Mn-site Al in CsMnAs (P4/nmm, no. 129) (1 in 8) was studied in DFT-PBEsol, where its average distance from the impurity site to the 4 nearest atoms equals 2.518 angstrom.